At the r2SCAN meta-GGA level, Pt<sub>2</sub>CuZn<sub>6</sub> in C2/m shows an imaginary dielectric function ε<sub>2</sub> (interband only) at 0.5 eV of 63, an imaginary dielectric function ε<sub>2</sub> (interband only) at 0.75 eV of 51, an imaginary dielectric function ε<sub>2</sub> (interband only) at 1 eV of 38, an imaginary dielectric function ε<sub>2</sub> (interband only) at 1.25 eV of 29, an imaginary dielectric function ε<sub>2</sub> (interband only) at 1.5 eV of 23 and an imaginary dielectric function ε<sub>2</sub> (interband only) at 2 eV of 17.

At the r2SCAN+rVV10 shifted to the HSE06 gap level, Cs<sub>3</sub>LaTm<sub>2</sub>Te<sub>6</sub> in C2/m shows a n(589 nm, E ⊥ ab) of 2.59, a n<sub>b</sub>(589 nm) of 2.78 and a refractive index n along [100] at λ = 589 nm of 2.78.

At the r2SCAN meta-GGA level, Zr4Co3Ge in Pm shows a Zr 4d PDOS per atom integrated over occupied states of 3.1, a normalized first moment of the occupied Zr 4d projected density of states about E<sub>F</sub> of -2.04 eV, a Co 3d PDOS per atom integrated over occupied states of 7.8, a normalized first moment of the occupied Co 3d projected density of states about E<sub>F</sub> of -1.93 eV, a Ge 4s PDOS per atom integrated over occupied states of 1.4 and a normalized first moment of the occupied Ge 4s projected density of states about E<sub>F</sub> of -9.20 eV.

According to r2SCAN + SOC, V<sub>6</sub>Mn<sub>5</sub>Fe in Immm has a magnetic anisotropy constant K of 0.023 MJ/m³, a magnetic anisotropy energy (MAE) of 0.0019 meV per magnetic atom and a net spin magnetization of 0.14 T.

At the r2SCAN meta-GGA level, Ca3LaP2N in Immm shows an elastic stiffness C44 of 39.2 GPa, an elastic stiffness C55 of 31.8 GPa and an elastic stiffness C66 of 35.2 GPa.

At the r2SCAN meta-GGA level, NbVMn<sub>2</sub> in Pmma shows an imaginary dielectric function ε<sub>2</sub> (interband only) at 3 eV of 23 and an imaginary dielectric function ε<sub>2</sub> (interband only) at 5 eV of 11.

According to r2SCAN meta-GGA, LaAlO<sub>3</sub> in C2/c has a La 5d PDOS per atom integrated over occupied states of 1.1, a La 5d-band center vs. VBM (occupied states) of -2.05 eV, a La 4f PDOS per atom integrated over occupied states of 0.2, a La 4f-band center vs. VBM (occupied states) of -1.05 eV, an Al 3p PDOS per atom integrated over occupied states of 0.7 and an Al 3p-band center vs. VBM (occupied states) of -2.70 eV.

According to r2SCAN meta-GGA, Ti<sub>2</sub>MnCoPt<sub>2</sub>Al<sub>2</sub> in P-4m2 has a Pt 5d PDOS per atom integrated over occupied states of 8.9, a normalized first moment of the occupied Pt 5d projected density of states about E<sub>F</sub> of -5.10 eV, an Al 3p PDOS per atom integrated over occupied states of 2.6 and a normalized first moment of the occupied Al 3p projected density of states about E<sub>F</sub> of -4.15 eV.